Within r²SCAN, the (010) surface plane of CZSiS (Cu₂ZnSiS₄) (Pmn2₁, #31) (terminated by Cu₂S₂ over SiS) is found to have a direction-averaged surface stress (tensile positive) of -0.1 N/m.

Within r²SCAN, a random alloy of Al3.75Fe0.25C3 (R-3m) is found to have a mixing energy per atom (ΔE_mix) of 39.9 meV per atom, a regular solution parameter Ω of 1.191 eV per shared site, a crystal density of 3.12 g cm⁻³ and a volume expansion relative to Vegard's rule of 1.2 %.

NiTi3S6 (R-3) was studied in r²SCAN, where its Ni–S nearest-neighbor distance equals 2.40 angstrom and its Ti–S nearest-neighbor distance equals 2.41 angstrom.

Within r²SCAN with HSE06 band edges, the Siᵢ defect in sillimanite (Al₂SiO₅) is found to have a number of unpaired electrons in the -4 charge state of 0.00.

a (0001)-oriented Bi₂Ca₃Te₆ surface (R-3m, #166) (terminated by Te over Bi, from the bulk band edges) was studied in HSE, where its EA equals 4.0 eV.

Within r²SCAN, a (112)-oriented InAgBaGe₂ surface (I-4m2, #119) (terminated by Ge over BaAgIn) is found to have an electron work function of 3.8 eV.

A dilute Se solute in orthorhombic MnCoSi (Pnma) was studied in r²SCAN (remark: it replaces Si), where its solution energy at the solubility limit equals 2.42 eV and its solute relaxation volume equals 4.2 Å³ per solute atom.

Hole self-trapping in dilead trioxide (Pb₂O₃) (P2₁/c, #14) was studied in r²SCAN, where its self-trapping energy EST equals 0.25 eV, its trap level above the valence band edge equals 0.72 eV and its distortion energy E_dist equals 0.47 eV.

Within r²SCAN with HSE06 band edges, the Se_S defect in Ca₃SeS₂ (P-3m1, #164) (in the growth that favours it most) is found to have a defect formation energy at mid-gap of 0.08 eV.

Within HSE, a (001)-oriented BiSbTe₃ surface (P2/m, #10) (terminated by 2 Te over BiSb, from the bulk band edges) is found to have an EA of 4.4 eV.

Within HSE, the F_S defect in In₂AgAsS₂ (I-4m2, #119) is found to have a (+1/0) thermodynamic transition level above the valence band edge of 0.80 eV and a (+1/0) thermodynamic transition level below the conduction band edge of 0.00 eV.

A randomly substituted solid solution of Mo₀.₃₇₅W₀.₆₂₅O₃ (P2₁/c, #14) was studied in HSE, where its computed VBM–CBM gap equals 2.8 eV.